* a 3-atom Ir cluster on bare β-Si3N4(0001), unreacted with the surface: r2SCAN+rVV10 (remark: this method missed its lab check; the surface is metastable, as it has a lower form) energy of the heaped or upright form less the flat-lying form 2.14 eV
* supported Ir_6 cluster on bare TiN(111), Ti-terminated, not reacted with the substrate: DFT (PBEsol) (remark: the same calculation in r2SCAN+rVV10 missed its lab check; a larger cell may hold a lower, longer shape; the slab's magnetism may be an artefact) energy of the heaped or upright form less the flat-lying form 3.83 eV
* gold cluster containing 4 atoms, supported on rhodium(111), not reacted with the substrate: RPBE (remark: the same calculation in r2SCAN+rVV10 missed its lab check; a larger cell may hold a lower, longer shape) energy of the heaped or upright form less the flat-lying form 0.31 eV
* adsorbed iridium cluster of 2 atoms on single-layer MoSe2, not reacted with the substrate: DFT (PBEsol) (remark: the same calculation in r2SCAN+rVV10 missed its lab check; rests on an intact structure that is metastable against reacting with the surface; the flat form isn't level) energy of the heaped or upright form less the flat-lying form 0.14 eV
* RuAl(110)-supported Ir_5 cluster (bare support), not reacted with the substrate: r2SCAN+rVV10 (remark: this method missed its lab check; a larger cell may hold a lower, longer shape; the slab's magnetism may be an artefact) energy of the heaped or upright form less the flat-lying form 1.16 eV
* a 2-atom Sb cluster on monolayer WSe2, unreacted with the surface: DFT (PBEsol) (remark: the same calculation in r2SCAN+rVV10 missed its lab check) energy of the heaped or upright form less the flat-lying form 0.03 eV
* Bi 6-mer on monolayer hexagonal BN, not reacted with the substrate: r2SCAN+rVV10 (remark: this method missed its lab check; the flat form may be barely stable, or a saddle) energy of the heaped or upright form less the flat-lying form -2.06 eV
* Cu_5 on clean distorted-cubic TaN(100), not reacted with the substrate: RPBE (remark: the same calculation in r2SCAN+rVV10 missed its lab check; a soft, vacancy-free slab, unlike the real crystal; the flat form isn't level) energy of the heaped or upright form less the flat-lying form 0.26 eV
* adsorbed copper cluster of 3 atoms on single-layer MoS2, not reacted with the substrate: DFT (PBEsol) (remark: the same calculation in r2SCAN+rVV10 missed its lab check) energy of the heaped or upright form less the flat-lying form -0.29 eV
* adsorbed titanium cluster of 3 atoms on single-layer WS2, not reacted with the substrate: r2SCAN+rVV10 (remark: this method missed its lab check; rests on an intact structure that is metastable against reacting with the surface) energy of the heaped or upright form less the flat-lying form 2.83 eV
* a 5-atom Ir cluster on bare NiAl(110), unreacted with the surface: r2SCAN+rVV10 (remark: this method missed its lab check; a larger cell may hold a lower, longer shape; rests on an intact structure that is metastable against reacting with the surface) energy of the heaped or upright form less the flat-lying form 0.95 eV
* a 3-atom Mg cluster on W(110), unreacted with the surface: RPBE (remark: the same calculation in r2SCAN+rVV10 missed its lab check; a much lower form may have been missed; the program warned about an electronic state) energy of the heaped or upright form less the flat-lying form 3.04 eV
* Rh4 cluster adsorbed on graphene, not reacted with the substrate: DFT (PBEsol) (remark: the same calculation in r2SCAN+rVV10 missed its lab check) energy of the heaped or upright form less the flat-lying form -0.72 eV
* a 3-atom Pt cluster on Ag(111), unreacted with the surface: DFT (PBEsol) (remark: the same calculation in r2SCAN+rVV10 missed its lab check) energy of the heaped or upright form less the flat-lying form 1.26 eV
* AlN(10-10)-supported Sn_4 cluster (bare support), not reacted with the substrate: DFT (PBEsol) (remark: the same calculation in r2SCAN+rVV10 missed its lab check) energy of the heaped or upright form less the flat-lying form 0.90 eV
* Cu2/H-Si(110), with one H on every top Si atom, not reacted with the substrate: HSE06+D3(BJ)//r2SCAN+rVV10 (remark: the same calculation in r2SCAN+rVV10 missed its lab check; rests on an intact structure that is metastable against reacting with the surface) energy of the heaped or upright form less the flat-lying form 0.19 eV